Simulation summary

When the (110) surface plane of Mg2ZnS2Se (space group Cmc21) (18.0 Å thick film) is calculated with r2SCAN+D3(BJ)-ATM+SOC, the calculated electronic band gap is 3.40 eV.
We ran hybrid DFT (HSE06) on the (11-20) surface plane of Hf4C3 (space group R-3m) (8.2 Å thick film) and found that its calculated electronic band gap is 0.00 eV.
Experimentally, ZrGe (Pnma) has a band gap of 0 eV (metallic, no gap). When ZrGe (space group Pnma) is calculated with HISS+SOC, the calculated electronic band gap is 0.00 eV.
When the (10-10) surface plane of Mg2RhSi (space group P63/mmc) (3.6 Å thick film) is calculated with HISS, the calculated electronic band gap is 0.00 eV.
When the (010) surface plane of AgInTiS3 (space group Cmcm) (22.7 Å thick film) is calculated with DFT (r2SCAN) (remark: doubtful: the gap is so narrow that the bands may be crossed or inverted), the calculated electronic band gap is 0.02 eV.
We ran M06 on ordered Ba0.75Ca0.25Te0.25Se0.75 (space group Amm2) and found that its calculated electronic band gap is 3.25 eV.
We ran hybrid DFT (HSE06) on the (100) surface of CaTiN2 (space group Pmmn) (9.0 Å film) and found that its calculated electronic band gap is 2.49 eV.
When FeCo5Al6 (space group Cmmm) is calculated with HISS, the calculated electronic band gap is 0.00 eV.
When Zr4Nb4Ni (space group I4/mmm) is calculated with r2SCAN+rVV10, the calculated electronic band gap is 0.00 eV.
When the (11-20) surface plane of LaNiCuGa (space group R3m) (4.2 Å thick film) is calculated with HSE12s, the calculated electronic band gap is 0.00 eV.
When BaCaAsF (space group P4/nmm) is calculated with GLLB-SC, the calculated electronic band gap is 3.24 eV.
When the (10-11) surface plane of Fe3AlGe (space group R-3m) (8.4 Å thick film) is calculated with PBEsol+DMFT, the calculated electronic band gap is 0.00 eV.
We ran DFT (r2SCAN) on the (100) surface plane of Mn2FeCo (space group I-4m2) (5.2 Å thick film) and found that its calculated electronic band gap is 0.00 eV.
We ran hybrid DFT (HSE06) on the (11-20) surface plane of ScZr2Rh4Zn (space group R-3m) (11.2 Å thick film) and found that its calculated electronic band gap is 0.00 eV.
We ran hybrid DFT (HSE06) on the (11-20) surface of YHfPt4Ga2 (space group P-6m2) (8.6 Å film) and found that its calculated electronic band gap is 0.00 eV.
When bulk IrP2 (P21/c) is measured, the optical gap is 1.1 eV (298 K). When the (010) surface plane of IrP2 (space group P21/c) (14.5 Å thick film) is calculated with HLE17, the calculated electronic band gap is 0.00 eV.
When TiNbRuAl5 (space group P4/mmm) is calculated with optB88-vdW, the calculated electronic band gap is 0.00 eV.
We ran BEEF-vdW on Cu6ZnCdSn4O12 (space group I4mm) and found that its calculated electronic band gap is 0.00 eV.
We ran HSEsol on the (10-10) surface of Ni2Cu3Al3 (space group P-62m) (16.8 Å film) and found that its calculated electronic band gap is 0.00 eV.
When the (101) surface plane of CaLa2Cu2O6 (space group I4/mmm) (3.7 Å thick film) is calculated with hybrid DFT (HSE06), the calculated electronic band gap is 0.00 eV.
We ran hybrid DFT (HSE06) on the (110) surface of La2Fe2P2N (space group C2/m) (10.4 Å film) and found that its calculated electronic band gap is 0.00 eV.
When HgInPS (space group Cm) is calculated with hybrid DFT (HSE06), the calculated electronic band gap is 0.91 eV.
When the (010) surface of La2AgCu (space group Pmn21) (22.4 Å film) is calculated with hybrid DFT (HSE06), the calculated electronic band gap is 0.00 eV.
We ran DFT (r2SCAN) on the (11-20) surface plane of YNi2CuGa4 (space group R-3m) (8.1 Å thick film) and found that its calculated electronic band gap is 0.00 eV.
When the (10-10) surface plane of CsMnBr3 (space group P63/mmc) (6.5 Å thick film) is calculated with HISS (remark: not the ground state), the calculated electronic band gap is 4.94 eV.
When the (110) surface plane of Pd3CuIn2 (space group P4/mmm) (4.6 Å thick film) is calculated with hybrid DFT (HSE06), the calculated electronic band gap is 0.00 eV.
We ran hybrid DFT (HSE06) on the (110) surface plane of SrAuAs (space group I41md) (4.6 Å thick film) and found that its calculated electronic band gap is 0.50 eV.
We ran DFT (r2SCAN) on a film with its surfaces parallel to the (110) planes of TiMoGe4 (around 8 Å in thickness, indices relative to the ordered structure's axes, outermost Ge exchanged for Si) and found that its calculated electronic band gap is 0.00 eV.
We ran r2SCAN+D3(BJ) on an atomically thin sheet of Sn3S3Se2Te (space group Cm) (number of layers: 2) (remark: doubtful: the gap is so narrow that the bands may be crossed or inverted) and found that its calculated electronic band gap is 0.13 eV.
When an atomically thin sheet of ZrBrCl (space group R3m) (number of layers: 2) is calculated with HSE06+D3(BJ), the calculated electronic band gap is 1.09 eV.
When the (100) surface of Cu2InAlTe4 (space group I-42m) (9.1 Å film) is calculated with WC, the calculated electronic band gap is 0.65 eV.
We ran hybrid DFT (HSE06) on the (100) surface plane of Y2Pd2Au (space group P4/mbm) (11.1 Å thick film) and found that its calculated electronic band gap is 0.00 eV.